Computed values

crystal, space group, system, theory, remark, formation energy per atom [eV/atom]
trigonal ordered GaTe0.375Se0.625, "P3m1, trigonal", -, MS0, doubtful: it includes the strain energy of another functional's geometry, -0.5
orthorhombic Ti5Sb, "Cmmm, orthorhombic", -, r2SCAN, -, -0.3
InSbSe, Pm, "sheet, 1 layer", GAM, doubtful: it includes the strain energy of another functional's geometry, -0.2
orthorhombic Ca2CuNiSi4, "Imm2, orthorhombic", -, HSE06, -, -0.4